Computed values

At the HSE06 hybrid DFT level, B substituting for Cu in SrCu2O2 in I41/amd (1 in 12) shows an energy of substitution of -0.33 eV.
According to PET-OMat-S (machine-learned potential), a Mo_V center in VNb2Hf2C5 in R3m (1/4 substitution) has an energy of substitution of 0.60 eV.
According to HSE06 hybrid DFT, Pb substituting for Cd in cinnabar-type CdTe in P3121 (1 in 12) (remark: doubtful: it includes the strain energy of another functional's geometry) has an energy of substitution of 0.62 eV.
At the SevenNet-l3i5 (machine-learned potential) level, Mn substituting for Pd in TaPd in P4/nmm (1 in 16) shows an energy of substitution of 0.92 eV.